Calculated properties

Calculations on Bi on Ge's site next to Bi on Ge's site in diamond-cubic Ge (space group Fd-3m) with hybrid DFT (HSE06) (remark: shallow levels aren't counted) yield a max. stable charge state of 2 e and a q_min (most negative stable charge) of 0 e.
Calculations on TiCrAl6(100) (space group P4/mmm, No. 123) (terminated by TiAl3 over CrAl3) with DFT (r2SCAN) yield a work function of 4.38 eV.
With DFT (r2SCAN), we obtain for a dilute W solute in AlB2-type TaB2 (space group P6/mmm) (remark: it replaces Ta; with a chemical potential of -1.32 eV for the replaced atom) a ΔH_sol (elemental solute reference) of 0.60 eV.
With DFT (r2SCAN), we obtain for YCr2Al20(110) (space group Fd-3m, No. 227) (terminated by a half layer of CrAl over 2 Al) a Δz of surface Cr (positive away from the slab center) of 0.03 Å and a Δz of surface Al (positive away from the slab center) of -0.32 Å.
Calculations on a substitutional S impurity at the Cl site in WO2Cl2 (space group Pmc21, No. 26) with r2SCAN+rVV10 with HSE06 band edges (remark: further charges may be stable) yield a no-phonon line energy for hole trapping by the defect in charge state -1 of 2.04 eV, a Franck–Condon shift for hole capture at charge -1 of 0.83 eV, an average phonon energy for hole capture in charge state -1 of 53 meV, a Huang–Rhys factor S (lower bound, hole capture, q = -1) of 15.6, a classical NMP hole-capture barrier (initial charge state -1) of 0.45 eV and an E_em (radiative h⁺ capture, initial charge -1) of 1.21 eV.
Calculations on the H interstitial in Na14Mg2Te9 (space group P-3, No. 147) with DD-RSH-CAM yield a (−1/+1) CTL above the VBM of 2.34 eV and a (−1/+1) CTL below the CBM of 1.68 eV.
With r2SCAN+rVV10 with HSE06 band edges, we obtain for a substitutional Tm impurity at the Sb site in Sb2Te2S (space group R-3m, No. 166) (at the defect's most favorable μ limit) an energy of formation for net charge 0 with the electron chemical potential at the VBM of 0.93 eV.
With r2SCAN+rVV10 with HSE06 band edges, we obtain for a missing H atom in C15H13F (space group Cc, No. 9) (4a site at x = 0.3, y = 0.29, z = 0.17, in equilibrium with the competing phases the host would decompose into) (remark: further charges may be stable) an energy of formation for net charge 0 with the electron chemical potential at the VBM of 1.04 eV and an energy of formation for net charge -1 with the electron chemical potential at the VBM of 4.08 eV.
With r2SCAN+U, we obtain for InWO4(11-1) (space group P21/c, No. 14) (terminated by O over O and In2W2O4) a surface energy γ of 0.75 J/m^2.
Calculations on ReAl6(001) (space group Cmcm, No. 63) (terminated by Al over ReAl2) with DFT (r2SCAN) yield a work function of 4.48 eV.
Calculations on L12 FePt3(110) (terminated by a half layer of FePt over 2 Pt) with DFT (r2SCAN) yield a surface energy γ of 2.24 J/m^2.
Calculations on TeF4(100) (space group P212121, No. 19) (terminated by F over F and TeF) with r2SCAN+rVV10 yield an energy of the lowest unoccupied surface state below the CBM of 0.43 eV and a mean in-plane tensile surface stress of 0.1 N/m.
With DFT (r2SCAN), we obtain for a substitutional Sc impurity at the Hf site adjacent to a substitutional Sc impurity at the Hf site in monoclinic HfO2 (space group P21/c, No. 14) a binding energy E_b for (Sc_Hf–Sc_Hf)′′ from Sc_Hf′ + Sc_Hf′ (energy released on pairing) of -0.18 eV.
With DFT (r2SCAN), we obtain for a self-trapped electron in AgZn2AlSe4 (space group I-42m) (remark: no self-trapped carrier was found) a trapping energy E_trap of 0.00 eV.
With DFT (r2SCAN), we obtain for MgTi2(PO4)3(10-14) (space group R-3c, No. 167) (terminated by O over TiO) a sphere-integrated magnetic moment of the topmost titanium atoms of 0.63 Bohr magnetons.
With DFT (r2SCAN), we obtain for a pair of Pt_S and S_Pt antisite defects in PtS (space group P42/m, No. 84) (charge: 0) a formation energy of a close antisite pair of 3.76 eV.